Calculated properties

PET-MAD-S 1.6 (machine-learned potential) gives trigonal BaF6LiZn [P312] a compression modulus of 49 GPa.

PET-OMat-S (machine-learned potential) predicts that tetragonal La2O2Te (lanthanum oxytelluride) [I4/mmm] ([110] axis strained uniaxially by +0.75%) has an isotropic average of the lattice thermal conductivity tensor at 300 K of 6.526 W m⁻¹ K⁻¹, a 300 K lattice thermal conductivity (LTC) transverse to the c axis of 8.310 W m⁻¹ K⁻¹, a κL along the c axis at 300 K of 2.956 W m⁻¹ K⁻¹ and a directionally averaged lattice thermal conductivity at 300 K without isotope scattering of 6.710 W m⁻¹ K⁻¹.

HSE06 hybrid DFT predicts that Ta2V3Ni [R-3m] has an E_f of -0.1 eV per atom.

r2SCAN meta-GGA predicts that trigonal CHf2N2Zr [P3m1] ([11-20] axis strained uniaxially by +3%) (remark: without LO-TO splitting) has a highest phonon wavenumber at q = 0 (without LO–TO splitting) of 608 cm^-1.

PET-OMat-S (machine-learned potential) predicts that Ag6InSb [P-6m2] has a lowest zone-centre optic mode frequency (negative when imaginary) of 39.81 cm^-1.

DFT (PBEsol) predicts that tetragonal CaAl2S4 (calcium thioaluminate) [I422] has an elastic tensor component C33 of 147.0 GPa, an elastic tensor component C44 of 26.46 GPa, a Poisson's ratio (Hill) of 0.254, an aggregate compressional wave velocity VP of 5.612 km s⁻¹, a vt (polycrystal) of 3.223 km s⁻¹ and a Debye temperature from elastic wave velocities of 385.2 K.

DFT (PBEsol) gives CsRbLa2O4 [P-6m2] (+3% biaxial strain in the (0001) plane, other dimensions held) an E_strained − E_unstrained of 22.43 meV/atom and a ⟨σ∥⟩ (tension positive) of 5.679 GPa.

DFT-LDA gives rhombohedral ordered Mg0.5Cd0.5O [R-3m] an average volume per atom of 11 A^3/atom.